Calculated properties

Compound  Space group  System  Method  Lowest optical phonon frequency at Γ (imaginary shown as negative) [1/cm]
GaSiSb  P-3m1, no. 164  -  hybrid DFT (HSE06)  45.24
ScRhTe (scandium rhodium telluride)  F-43m, no. 216  biaxial ε_∥ = +1.5%, (001) plane  rev-vdW-DF2  163.3